Simulation summary

A Sb substitutional on Si (Sb_Si) in sinoite (Si2N2O) (net magnetization 0 μB (q = +1), 1 μB (q = 0)) was studied in HSE06 hybrid DFT (remark: such values missed their lab check), where its emission bandwidth at 0 K for electron capture by a center of charge +1 equals 0.51 eV and its PL band width W(0 K) for hole capture by the 0 state equals 0.60 eV.
Within RPBE//rev-vdW-DF2, Al(CH3)3* dissociation to Al(CH3)2* + CH3* on Rh(111) with 1.9 acac/nm² preadsorbed (1.57 nm² cell, acac: acetylacetonate) (remark: an adsorbed state may be short-lived) is found to have an activation energy from the adsorbed reactant of 0.06 eV.
A K substitutional on In (K_In) in ZnInGaO4 [R3m, no. 160] was studied in HSE06 hybrid DFT (remark: the host's gap may be too narrow), where its ε(0/-1) − E_v equals 0.76 eV and its E_c − ε(0/-1) equals 2.29 eV.
An Er substitutional on Si (Er_Si) in zincblende SiC (zero net charge, N↑ − N↓ = 1) was studied in r2SCAN + T-matrix and Boltzmann transport (remark: this method missed its lab check; leaves out scattering by the defect's spin or reorientation; may not be converged in the phonon mesh; rough, as it's largely extrapolated to long waves), where its lattice part of the thermal conductivity at room temperature with 1 × 10²¹ defects per cm³ equals 42.1 W m⁻¹ K⁻¹.
an O vacancy with 2 N in place of 2 O beside it near the interface of amorphous HfO2 on amorphous In2O3 (0.0 Å into the amorphous HfO2 from interface 1) was studied in HSE06 hybrid DFT (remark: one site in one model; involves a charge at which two N have bonded as N2 or its anion; the defect moves or rebonds away from this site; its depth differs with its charge), where its net spin moment of the cell at charge +6 equals 0.00 μB.
Within HSE06 hybrid DFT, Nb substituting for Mo next to Cl substituting for S in free-standing single-layer 2H-MoS2 (remark: such values missed their lab check) is found to have an ε(+1/0) − E_v of -0.21 eV, an E_c − ε(+1/0) of 2.43 eV, an absolute (+1/0) transition level (vacuum level = 0) of -6.59 eV, an ε(0/-1) − E_v of 2.31 eV, an E_c − ε(0/-1) of -0.08 eV and an absolute (0/-1) transition level (vacuum level = 0) of -4.07 eV.
The etch step (*Ge)2(*GeH)Ge(SH) + HF(g) + HF(g) → (*Ge)2(*GeH)GeF + HF(g) + H2S(g) (HF replacing SH, with a second HF as the proton's relay) on Ge(100)-(2×1), with one SH and one H on each dimer, and every SH on the same side of the row (at a site where one Ge atom starts bonded to S at 2.26, Ge at 2.45, Ge at 2.46, Ge at 2.50 Å, 1.28 nm² cell) was studied in ωB97M-V//r2SCAN+rVV10 with a CCSD(T) cluster correction (remark: not checked against measurements), where its E_ads of both molecules together before reaction (negative if bound) equals -0.85 eV.
The W-Mg pair (W_Hf–Mg_Hf) in monoclinic HfO2 [P21/c, no. 14] (charge -2, spin 1, about C1 symmetry, nucleus: O with 1 Hf at 1.99 Å, 1 W at 2.00 Å and 1 Mg at 2.03 Å, 2.0 Å from the atom with the most spin) was studied in DD-PBE0 on HSE06 geometries, where its ¹⁷O Fermi contact term equals -0.59 MHz, its anisotropic part b of the ¹⁷O hyperfine interaction (A∥ = a_iso + 2b) equals -2.37 MHz, its ¹⁷O quadrupole coupling constant equals -2.39 MHz and its ∫(ρ↑ − ρ↓) dV over the atom's Voronoi cell equals 0.051 electrons.
An O atom (bonded to 2 In and 1 Zn; 3.50 Å from the defect) at interstitial H (charge -1; as a hydroxyl; nearest metals Zn at 2.5 Å, Ga at 2.7 Å, Zn at 2.7 Å, In at 2.9 Å and In at 2.9 Å) in a-In–Ga–Zn–O with cation ratio In:Ga:Zn = 2:1:3 was studied in HSE06 on r2SCAN geometries (remark: such values missed their lab check; a learned potential made the glass; it may ionize in a larger cell; metals trap two of the electrons, and in HSE06 such forms are almost never as stable as charge +1; includes a lasting rearrangement of the glass), where its ¹⁷O QCC (C_Q) equals 4.81 MHz.
Within LAK on r2SCAN geometries, an O atom (bonded to 3 Ga; 3.54 Å from the defect) at interstitial H (charge -1; as a hydroxyl; nearest metals Ga at 2.5 Å, Ga at 2.5 Å, Ga at 2.7 Å, Ga at 3.2 Å and Ga at 3.2 Å) in amorphous Ga2O3 (remark: such values missed their lab check; a learned potential made the glass; metals trap two of the electrons) is found to have a ¹⁷O QCC (C_Q) of 5.16 MHz.
Within LAK on r2SCAN geometries, an O atom (bonded to 3 In at 2.02 to 2.07 Å) in a-InZnO (In:Zn = 2:1) (quenched sample no. 6, free of defects) (remark: such values missed their lab check; a learned potential made the glass) is found to have a ¹⁷O QCC (C_Q) of 4.54 MHz.
The reaction N-H* + Sn(NMe2)4 → N-Sn(NMe2)3* + HNMe2 (first ligand exchange) on TiN(111) terminated by a full NH layer at the next N lattice sites (cell cross-section 0.93 nm² parallel to the surface) was studied in RPBE//r2SCAN+rVV10 (remark: not checked against measurements; a structure isn't fully relaxed), where its reactant adsorption energy (negative if bound) equals 0.68 eV.
an antiparallel bilayer of GaSe-type InS on ZrSe2 in AbC CbbC stacking (stacking written from the bottom layer up, anion sites capitalized, lattice mismatch fully accommodated by strain) was studied in rev-vdW-DF2 (remark: not checked against measurements), where its change in electrostatic potential from the bottom vacuum to the top vacuum equals 88.8 mV.
A Zn atom (bonded to 3 O and 1 H; to 4 O without the defect; 1.69 Å from the defect) at an O vacancy holding one H (charge +1; as H on metal; the missing O was bonded to 1 Ga and 3 Zn; nearest metals Zn at 1.8 Å, Zn at 1.8 Å, Zn at 2.7 Å, Zn at 2.9 Å and Ga at 2.9 Å) in a-In–Ga–Zn–O with cation ratio In:Ga:Zn = 1:3:6 was studied in LAK on r2SCAN geometries (remark: such values missed their lab check; a learned potential made the glass; includes a lasting rearrangement of the glass), where its ⁶⁷Zn NQCC (C_Q) equals -20.6 MHz.
Within DFT (PBEsol), the band of the N-H stretch of weakly hydrogen-bonded NH bonded to three Al (one mode per cell) at the reacting site before the step O-H* + HfCl4 → O-HfCl3* + HCl on saturated AlN(10-10) with one Al–OH bond per topmost Al and one N–H bond per topmost N (cell covering 0.9 square nanometres) (remark: not checked against measurements) is found to have a surface-normal component of the infrared intensity per cell of 22 km/mol.
The Zr-La pair (Zr_Al–La_Al) in alpha-Al2O3 [R-3c, no. 167] (charge +2, spin 1/2, about C1 symmetry, nucleus: La with 11 O at 2.13 to 3.07 Å, part of the defect, 4.13 Å from the atom with the most spin) was studied in PBEsol on HSE06 geometries (remark: the isotropic part lacks core polarization), where its isotropic HFCC for lanthanum-139 equals -14.9 MHz and its b(¹³⁹La) (A∥ = a_iso + 2b) equals 66.0 MHz.
An O atom (bonded to 1 In and 3 Zn; 3.42 Å from the defect) at interstitial H (charge -1; as a hydroxyl; nearest metals In at 2.3 Å, Zn at 2.4 Å, In at 2.5 Å, In at 2.7 Å and In at 2.9 Å) in a-In–Ga–Zn–O with cation ratio In:Ga:Zn = 10:1:1 was studied in HSE06 on r2SCAN geometries (remark: such values missed their lab check; a learned potential made the glass; it may ionize in a larger cell; metals trap two of the electrons, and in HSE06 such forms are almost never as stable as charge +1; includes a lasting rearrangement of the glass), where its ¹⁷O QCC (C_Q) equals -2.05 MHz.
Within r2SCAN meta-GGA, As at the Σ17 (530)/[001] STGB of body-centered cubic Mo (replacing Mo at the most open boundary site, coverage of one solute atom per 0.87 nm²) (remark: this method missed its lab check) is found to have an E_seg vs. substitutional solute in bulk Mo (E_seg < 0: segregation favored) of -0.71 eV.
The etch step (*O)2Si(CH3)2 + HF(g) + NH3(g) → (*O)SiF(CH3)2 + *OH + NH3(g) (HF breaking the Si-O back bond, with NH3 as the proton's relay) on amorphous SiO2 with 4.1 Si-CH3 per nm² (at the Si that starts bonded to O at 1.64, O at 1.65, C at 1.84 and C at 1.85 Å, whose 1.64 Å bond breaks, 1.45 nm² cell) was studied in rev-vdW-DF2//r2SCAN+rVV10 (remark: not checked against measurements; a better way to the gas may need less; may include the release of crowding strain; one patch of a glass that a learned potential made; one site of one small amorphous model), where its E_des of the gaseous product equals 0.65 eV.
A substitutional Ca dopant (Ca_Ir) in Ir [Fm-3m, no. 225] was studied in r2SCAN meta-GGA (remark: not checked against measurements), where its dissolution energy of Ca, referenced to bulk Ca equals 0.62 eV.
Within r2SCAN+rVV10, Na adatom on a free-standing 1H-WS2 monolayer containing a single top-layer S vacancy (where the adatom comes to rest after approaching the upper face) is found to have a d_min(Na–S) of 3.13 Å.
Mn diffusion by exchange with a vacancy in NbC [Fm-3m, no. 225] (on the C sublattice, in a pair with one C vacancy) was studied in RPBE on r2SCAN geometries (remark: not checked against measurements; the ideal crystal is unstable in this method; activation energies built on it missed their lab check), where its migration barrier in all three dimensions equals 2.02 eV and its maximum saddle-point energy of the dopant-moving jumps, with the lowest dopant–vacancy pair as zero equals 0.89 eV.
Within PBEsol + non-self-consistent spin-orbit coupling on rescaled r2SCAN geometries, a free-standing 1.14 nm thick (110) film of WSi2 [I4/mmm] (5 atomic layers, with 5.6 O atoms/nm² adsorbed in an ordered layer on the top face, 300 K, current along [1-1-1]) (remark: not checked against measurements) is found to have a ballistic conductance per unit width at E − E_F = -0.2 eV of 6.14 G₀/nm, a ballistic conductance per unit width at E − E_F = -0.1 eV of 5.83 G₀/nm, a ballistic conductance per unit width at E − E_F = +0.1 eV of 4.62 G₀/nm and a ballistic conductance per unit width at E − E_F = +0.2 eV of 4.17 G₀/nm.
Within PBE0-D3(BJ) on r2SCAN+rVV10 geometries, the reaction Si-O + HBr → Si-Br + H-O of one molecule with one Si-O bond in borophosphosilicate glass with three B and two P to 14 Si (modelled as Si28B6P4O75) (at one 1.62 Å bond picked as typical, with the attacked Si bonded to 4 O, and the leaving O to 2 Si at an angle of 142° to the bond) (remark: the same calculation in r2SCAN+rVV10 missed its lab check on reaction energies; the glass is a bond-switching model; the attacked bond doesn't fully break) is found to have a reaction energy relative to the gas-phase molecule and the pristine glass (negative = exothermic) of 1.33 eV.
Within r2SCAN+rVV10, an I atom (bonded to In of the surface) of reacted SiH2I2 (split into H2ISi (on In and P) and I (on In)) on pristine InP (110) facet (0.68 nm⁻² coverage) (remark: other products may be lower) is found to have an interatomic distance of the I-In bond (adsorbate to substrate) of 2.72 Å and a z coordinate relative to the highest non-hydrogen atom of the slab without adsorbate of 2.1 Å.
An O atom (bonded to 1 In and 2 Ga; 3.61 Å from the defect) at interstitial H (charge -1; as a hydroxyl; nearest metals Ga at 2.3 Å, Ga at 2.6 Å, In at 2.6 Å, Ga at 2.6 Å and In at 2.7 Å) in amorphous In-Ga oxide (In:Ga = 1:1) was studied in HSE06 on r2SCAN geometries (remark: such values missed their lab check; a learned potential made the glass; metals trap two of the electrons, and in HSE06 such forms are almost never as stable as charge +1; includes a lasting rearrangement of the glass), where its ¹⁷O QCC (C_Q) equals 4.44 MHz.
Within PBEsol on HSE06 geometries, an O vacancy with added 2 F (charge 0; 2.4 Å into the amorphous Al2O3 from the interface; nearest its centre are F at 1.8 Å, O at 1.8 Å and Al at 1.8 Å) in a stack of amorphous Al2O3 film on amorphous InGaZnO4 (remark: atoms' shifts narrowly missed their lab check; one small model of the interface) is found to have an initial-state contribution to the defect-induced Al 2p binding-energy shift ΔE_B of an individual atom 3.1 Å from the defect center (algebraically lower of 2 distinct shifts at that distance) of -0.20 eV, an initial-state Al 2p BE shift due to the defect for the atom with the higher of 2 distinct values 3.1 Å from its center of -0.14 eV, an O 1s ΔBE due to the defect (initial state, single atom, r = 3.4 Å from the defect centre) of 0.15 eV, an O 1s ΔBE due to the defect (initial state, single atom, r = 3.6 Å from the defect centre) of 0.19 eV, an initial-state contribution to the defect-induced O 1s binding-energy shift ΔE_B of an individual atom 4.1 Å from the defect center (algebraically lower of 2 distinct shifts at that distance) of -0.35 eV and an initial-state O 1s BE shift due to the defect for the atom with the higher of 2 distinct values 4.1 Å from its center of 0.69 eV.
breakdown of CH3C(C)CH already adsorbed on Al/Ru-terminated RuAl(110) into CH3CCH* and adsorbed C was studied in RPBE//rev-vdW-DF2 (remark: not checked against measurements), where its reaction energy for separately adsorbed reactants and products equals -0.51 eV.
Within HISS + one-dimensional multiphonon theory with HSE06 coupling, the vacancy-Mg pair (V_O–Mg_Zn) in zincite (ZnO) (net magnetization 1 μB (q = +1), 0 μB (q = 0)) (remark: one charge is never the lowest (negative U); the pair isn't bound at some charges; other routes probably dominate; such values missed their lab check badly, and real capture can be far faster) is found to have a direct MPE hole capture cross section at room temperature (initial charge 0) of 1.7e-20 cm².
gaseous WF5(OEt) (name: ethoxopentafluorotungsten) was studied in G0W0@ωB97X-D3(BJ)//ωB97X-D3(BJ) (remark: not checked against measurements), where its BE of occupied level 19 (levels counted from the highest, degeneracies grouped) equals 32.4 eV, its BE of occupied level 20 (levels counted from the highest, degeneracies grouped) equals 36.3 eV and its BE of occupied level 21 (levels counted from the highest, degeneracies grouped) equals 37.1 eV.
SiH3(NMe2) adsorbed on diamond(111), with one H on each top C atom (intact molecule, surface coverage 1.14 nm^-2) was studied in r2SCAN+rVV10, where its d_min(N_ads···H_surf), nonbonded equals 2.79 Å.
Within r2SCAN meta-GGA, an In atom (bonded to 5 O; 3.79 Å from the defect) at interstitial H (charge -1; as a hydroxyl; nearest metals Zn at 2.6 Å, In at 2.7 Å, Ga at 2.8 Å, Zn at 2.8 Å and In at 2.8 Å) in a-In–Ga–Zn–O with cation ratio In:Ga:Zn = 5:1:6 (remark: not checked against measurements; a learned potential made the glass; it may ionize in a larger cell; metals trap two of the electrons, and in HSE06 such forms are almost never as stable as charge +1; without the cell's charged background, about 0.2 eV higher per unit of positive charge; with the core hole its sign may differ) is found to have an initial-state chemical shift of the In 1s binding energy from its mean in the defect-free film of 0.28 eV and a defect-induced initial-state shift in the In 1s binding energy of the same atom of -0.06 eV.